When tetragonal PdSi (palladium monosilicide) [P4/nmm] is calculated with DFT (PBEsol), the bulk resistivity at room temperature is 11.7 uOhm cm. As measured, PdSi (Pnma) has a resistivity of 20 μΩ cm. We ran r2SCAN meta-GGA on LuNi [Pm-3m] and found that its bulk resistivity at room temperature is 7.6 uOhm cm.